[MACE-MPA-0 (machine-learned potential)] trigonal CdMnTe₂ in P3m1, #156 (remark: not the ground state): lowest optical phonon at the zone centre (negative if imaginary) = 33.33 cm⁻¹
[PBEsol] trigonal TiW₂ in P3̄m1, #164, Zr_Ti center, 1 of 9 replaced: lattice constant a = 4.448 Å, lattice constant c = 2.757 Å, mean distance from the doped site to its 8 nearest neighbours = 2.776 Å, change in volume per atom = 1.107 %
[LAK] monoclinic ordered Al₀.₅In₀.₅P in Cm, #8 (remark: doubtful: it includes the strain energy of another functional's geometry): energy of mixing from InP and AlP in the P63mc structure = 6.892 meV/atom
[HSE06] 2H-WTe₂ in P6₃/mmc, #194, two-dimensional (2D) nanosheet, N = 3 layers: calculated band gap = 1.4 eV; vs measured: WTe2 (1T'): band gap 0.06 eV (monolayer, film, epitaxial, approximate, spin-orbit gap, STS and ARPES)
[r2SCAN] orthorhombic TiWSi₄(010) slab in Amm2, #38, 5.0 Å thick: work function = 4.8 eV
[r2SCAN] MoReS4, neutral S vacancy (next to 1 Mo and 2 Re) in a sheet, 36-atom cell, from the pure elements (remark: doubtful: it includes the strain energy of another functional's geometry): defect formation energy = 0.6 eV
[PBEsol] hexagonal ordered Ti₃In₀.₅Ga₀.₅ in P6̄m2, #187: density of states within about 0.4 eV of the Fermi level = 1.111 states/eV per atom
[PBE] ordered Sc₀.₅In₀.₅N, (112̄0)-oriented film, ~7 Å thick: ionization energy = 4.6 eV
[PBE] ZrTiAl2Sb2 in F222, neutral Ti vacancy, 36-atom cell: density of states within about 0.4 eV of the Fermi level = 0.539 states/eV per atom
[PBE] Au, (111) film, about 12 Å thick: density of states within about 0.2 eV of the Fermi level = 0.304 states/eV per atom
[PBE] tetragonal CaMnSi(100) slab in P4/nmm, #129, 3.9 Å thick: work function = 2.6 eV
[PBE] monoclinic MgCd₂In₂SiO₈ in Cm, #8 (remark: doubtful): hole mass (harmonic mean over directions) = 7.385 m_e
[HSE06] 1T-HfS₂, two-dimensional (2D) nanosheet, N = 2 layers: ionization energy = 6.9 eV
[LDA] Pt2Se3Te in P3m1, sheet, 1 layer (remark: doubtful): ionization energy = 4.9 eV
[LAK] Ba3TiFe2O9 in P-3m1: largest spin moment on one atom = 3.922 μB
[PET-OMAD-S (machine-learned potential)] tetragonal TaAs in I4₁md, #109: volume = 17 Å³/atom